Calculated properties

compound  case  theory  remark  A_iso(²⁹Si) [MHz]  anisotropic part b of the silicon-29 hyperfine interaction (where A∥ = a + 2b) [MHz]
4H-SiC  substitutional magnesium on the silicon site, 4H polytype, charge 0, spin 1, on the quasi-cubic site of Si, about Cs symmetry, nucleus: Si with 4 C at 1.85 to 1.90 Å, 3.76 Å from the atom with the most spin, mean of 2 alike  r2SCAN on HSE06 geometries  the isotropic part lacks core polarization  12.1  -0.95